Simulation summary

[HSE] AuP5O13 in P21: theoretical bandgap energy = 3.0 eV
[r²SCAN] FePt2Hg in P4/mmm, tetragonal: modulus of elasticity in shear = 42 GPa, modulus of elasticity = 115 GPa